Computed values

CaMgGe (space group No. 62), (001) surface, 16.6 Å film / HSE / mean distance to the nearest neighbour: 2.819 Å / distance between the film's outermost nuclei: 15.46 Å / shortest distance between two atoms: 2.663 Å
In3PSb2 (space group P-3m1), (11-20) surface, 4.0 Å film / GGA-PBEsol / mean distance to the nearest neighbour: 2.673 Å / distance between the film's outermost nuclei: 3.605 Å / shortest distance between two atoms: 2.561 Å
lithium sulphide (space group No. 194), (112̄0) surface, 5.8 Å film / r²SCAN / mean distance to the nearest neighbour: 2.297 Å / distance between the film's outermost nuclei: 3.818 Å
FeCo₂Ni₄ (space group No. 160), (112̄0) surface, 4.9 Å film / GGA-PBEsol / mean distance to the nearest neighbour: 2.363 Å / distance between the film's outermost nuclei: 3.686 Å / shortest distance between two atoms: 2.347 Å
YAl (space group Cmcm), (001) surface, 6.6 Å film / GGA-PBEsol / mean distance to the nearest neighbour: 2.883 Å / distance between the film's outermost nuclei: 4.450 Å / shortest distance between two atoms: 2.694 Å
U₂O₂Te (space group No. 139), (101) surface, 3.7 Å film / GGA-PBEsol / mean distance to the nearest neighbour: 2.335 Å / distance between the film's outermost nuclei: 2.125 Å / shortest distance between two atoms: 2.164 Å
PuIn (space group P4/mmm), (110) surface, 6.6 Å film / GGA-PBEsol / mean distance to the nearest neighbour: 3.082 Å / distance between the film's outermost nuclei: 4.406 Å / shortest distance between two atoms: 3.048 Å
TiIr₄Al₅ (space group No. 123), (110) surface, 6.2 Å film / r²SCAN / mean distance to the nearest neighbour: 2.557 Å / distance between the film's outermost nuclei: 4.480 Å / shortest distance between two atoms: 2.490 Å
CaGa2SiN4 (space group I-42m), (100) surface, 4.9 Å film / HSE / mean distance to the nearest neighbour: 1.883 Å / distance between the film's outermost nuclei: 4.199 Å / shortest distance between two atoms: 1.723 Å
PtNiZn₃ (space group No. 15), (001) surface, 8.6 Å film / r²SCAN / mean distance to the nearest neighbour: 2.540 Å / distance between the film's outermost nuclei: 6.801 Å / shortest distance between two atoms: 2.461 Å
GaNbO4 (space group Pnc2), (010) surface, 7.0 Å film / HSE / mean distance to the nearest neighbour: 1.797 Å / distance between the film's outermost nuclei: 7.553 Å / shortest distance between two atoms: 1.701 Å
ordered In₀.₇₅Ga₀.₂₅P (space group No. 121), (100) surface, 5.8 Å film / HSE / mean distance to the nearest neighbour: 2.451 Å / distance between the film's outermost nuclei: 5.569 Å / shortest distance between two atoms: 2.241 Å
tin(II) sulfide (space group No. 19), (001) surface, 13.9 Å film / GGA-PBEsol / mean distance to the nearest neighbour: 2.609 Å / distance between the film's outermost nuclei: 11.36 Å / shortest distance between two atoms: 2.546 Å
MnCoPtGa, (110) film, about 8 Å thick, with Ir for the outermost Co / GGA-PBEsol / mean distance to the nearest neighbour: 2.543 Å / height between the outermost atoms: 6.839 Å / distance from a replaced site to the nearest atom of the rest of the film: 2.512 Å
YScAuAg, (110) film, about 10 Å thick, with Mg for the outermost Ag / GGA-PBEsol / mean distance to the nearest neighbour: 2.857 Å / height between the outermost atoms: 7.970 Å / distance from a replaced site to the nearest atom of the rest of the film: 2.975 Å
ordered NbW₀.₂Mo₀.₈ (space group No. 123), (101) surface, 6.3 Å film / r²SCAN / mean distance to the nearest neighbour: 2.622 Å / distance between the film's outermost nuclei: 5.487 Å / shortest distance between two atoms: 2.569 Å
ordered Sr₀.₇₅Ca₀.₂₅S (space group No. 123), (110) surface, 14.7 Å film / HSE / mean distance to the nearest neighbour: 2.913 Å / distance between the film's outermost nuclei: 12.05 Å / shortest distance between two atoms: 2.798 Å
scandium(III) telluride (space group No. 71), (010) surface, 17.3 Å film / HSE / mean distance to the nearest neighbour: 2.862 Å / distance between the film's outermost nuclei: 15.53 Å / shortest distance between two atoms: 2.779 Å
ScPtGa (space group No. 62), (010) surface, 4.3 Å film / r²SCAN / mean distance to the nearest neighbour: 2.576 Å / distance between the film's outermost nuclei: 2.564 Å / shortest distance between two atoms: 2.547 Å
ZnIn₂GeN₄ (space group No. 121), (100) surface, 9.5 Å film / r²SCAN / mean distance to the nearest neighbour: 1.933 Å / distance between the film's outermost nuclei: 9.080 Å / shortest distance between two atoms: 1.826 Å
ordered InSe₀.₅S₀.₅ (space group No. 31), (110) surface, 3.8 Å film / HSE / mean distance to the nearest neighbour: 2.541 Å / distance between the film's outermost nuclei: 2.529 Å / shortest distance between two atoms: 2.467 Å
RhPtNiAl₃ (space group No. 99), (110) surface, 4.1 Å film / r²SCAN / mean distance to the nearest neighbour: 2.508 Å / distance between the film's outermost nuclei: 2.144 Å / shortest distance between two atoms: 2.452 Å
CsYbI₃ (space group No. 62), (001) surface, 8.3 Å film / GGA-PBEsol / mean distance to the nearest neighbour: 3.131 Å / distance between the film's outermost nuclei: 7.567 Å / shortest distance between two atoms: 2.937 Å
YbAu₂ (space group No. 139), (110) surface, 5.2 Å film / r²SCAN (remark: doubtful) / mean distance to the nearest neighbour: 2.939 Å / shortest distance between two atoms: 2.907 Å
BaSr₂FeO₅, (010) film, about 12 Å thick (on the ordered crystal's own axes), with Se for the outermost O / GGA-PBEsol / mean distance to the nearest neighbour: 2.196 Å / height between the outermost atoms: 13.27 Å / distance from a replaced site to the nearest atom of the rest of the film: 2.664 Å
ordered AlP₀.₂As₀.₂Sb₀.₆ (space group No. 160), (112̄0) surface, 4.2 Å film / HSE / mean distance to the nearest neighbour: 2.455 Å / distance between the film's outermost nuclei: 2.900 Å / shortest distance between two atoms: 2.291 Å
Co₆Pd (space group No. 166), (112̄0) surface, 5.0 Å film / GGA-PBEsol / mean distance to the nearest neighbour: 2.361 Å / distance between the film's outermost nuclei: 4.231 Å / shortest distance between two atoms: 2.326 Å
ordered In₀.₅Al₀.₅P₀.₅Sb₀.₅ (space group No. 156), (112̄0) surface, 4.2 Å film / HSE / mean distance to the nearest neighbour: 2.473 Å / distance between the film's outermost nuclei: 3.235 Å / shortest distance between two atoms: 2.303 Å
Mg4Pt2PdAg (space group R-3m), (11-20) surface, 6.7 Å film / r²SCAN / mean distance to the nearest neighbour: 2.679 Å / distance between the film's outermost nuclei: 4.726 Å / shortest distance between two atoms: 2.599 Å
FeCo5 (space group P-3m1), (10-10) surface, 10.2 Å film / GGA-PBEsol / mean distance to the nearest neighbour: 2.338 Å / distance between the film's outermost nuclei: 8.589 Å / shortest distance between two atoms: 2.288 Å
HoTiGe (space group No. 129), (001) surface, 7.6 Å film / GGA-PBEsol / mean distance to the nearest neighbour: 2.789 Å / distance between the film's outermost nuclei: 5.135 Å / shortest distance between two atoms: 2.715 Å
Zr6VGa2 (space group P-62m), (10-10) surface, 13.0 Å film / GGA-PBEsol / mean distance to the nearest neighbour: 2.763 Å / distance between the film's outermost nuclei: 11.22 Å / shortest distance between two atoms: 2.639 Å